{"formula": "a-SiO2 slab with 4.1 surface OH per nm²", "case": "reaction [C5H9O2]* + HfCp(NMe2)3 → NMe2* + [C5H9O2]Hf(C5H5)(NMe2)2 (HfCp(NMe2)3 = (cyclopentadienyl)tris(dimethylamido)hafnium) at a full inhibitor layer of pivalic acid (bound by tBuCOOH + OH* → C5H9O2* + H2O; 2.8 per nm²), 1.45 nm² supercell", "xc": "r2SCAN+rVV10", "remark": "a spectator ligand has slipped on or left its metal; one patch of a glass that a learned potential made; the slab has a lower form", "Bader charge of the reacting Si atom at the transition state [e]": 3.27, "Bader charge of the reacting O atom at the transition state [e]": -1.31, "Bader charge of the reacting Hf atom at the transition state [e]": 2.43, "Bader charge of the reacting N atom at the transition state [e]": -1.44}